{"formula": "Ti5SnN (titanium tin nitride)", "sg": "Immm, orthorhombic", "xc": "DFT-r2SCAN", "N(EF) with SOC [per eV per atom]": 0.51}
{"formula": "Pd8 Sb2 Te1", "sg": "C2/m, monoclinic", "xc": "DFT-r2SCAN", "L* value": 75, "colour parameter a*": 3, "colour coordinate b*": 5, "CIE 1976 a,b chroma": 6}